NdIr2 (Fd-3m) | r2SCAN | modulus of rigidity 81 GPa | elastic modulus (E) 215 GPa
orthorhombic Li₂C₂ (No. 71) | r2SCAN | modulus of rigidity 30 GPa | elastic modulus (E) 74 GPa
rhombohedral Li₂MnTeO₆ (No. 146) | r²SCAN+U | modulus of rigidity 118 GPa | elastic modulus (E) 283 GPa
rhombohedral Zr₅Sn₂C₃ (No. 166) | r2SCAN | modulus of rigidity 100 GPa | elastic modulus (E) 246 GPa
monoclinic Zr₈C₃O₂ (No. 12) | r2SCAN | modulus of rigidity 94 GPa | elastic modulus (E) 239 GPa
monoclinic Cu₁₆Mg₇TiO₃₂ (No. 5) | r²SCAN+U | modulus of rigidity 33 GPa | elastic modulus (E) 87 GPa
cubic KAu (No. 221) | r2SCAN | modulus of rigidity 11 GPa | elastic modulus (E) 27 GPa
trigonal Ge₂Te₃ (No. 147) | r²SCAN+rVV10 | modulus of rigidity 5 GPa | elastic modulus (E) 12 GPa
BiCu3S4 (Pmn21) | r2SCAN | modulus of rigidity 16 GPa | elastic modulus (E) 46 GPa
rhombohedral RbLuSe₂ (No. 166) | r²SCAN+rVV10 | modulus of rigidity 28 GPa | elastic modulus (E) 69 GPa
orthorhombic Y₂Al (No. 62) | r2SCAN | modulus of rigidity 31 GPa | elastic modulus (E) 79 GPa
orthorhombic CdIn₂SeS₃ (No. 44) | r2SCAN | modulus of rigidity 23 GPa | elastic modulus (E) 62 GPa